Calculated properties

Compound & Space group & Theory & Remark & E_vac − E_VBM at the G0W0 level [eV] & Electron affinity from one-shot GW [eV] & G0W0 valence band offset (hole barrier) from GaAs at the most stable surface [eV] & G0W0 barrier min(Φ_e, Φ_h) for injection from GaAs [eV] & ΔE_c relative to GaAs (G0W0, most stable surface) [eV] \\
\hline
BWO(110) slab & Aea2 & band alignment in G0W0 (on r2SCAN's bands) & a learned potential puts a cut that couldn't be used 0.11 J/m² lower & 7.04 & 3.61 & 1.31 & 0.55 & 0.55 \\